First-principles data

Formula; System; Functional; Remark; Initial-state O 1s core-level shift (CLS) from the mean O binding energy in the defect-free film [eV]; Initial-state chemical shift of the O 1s XPS binding energy from the same atom's defect-free value [eV]
low-density amorphous InGaZnO4 (4.75 g/cm³); "O atom (bonded to 2 In and 2 Ga; 3.50 Å from the defect) at an O vacancy (charge +2; the missing O was bonded to 3 In; nearest metals In at 2.3 Å, In at 2.5 Å, In at 2.7 Å, Ga at 3.2 Å and Ga at 3.6 Å)"; r²SCAN; "not checked against measurements; a learned potential made the glass; without the cell's charged background, about 0.2 eV higher per unit of positive charge; with the core hole its sign may differ"; 0.41; 0.23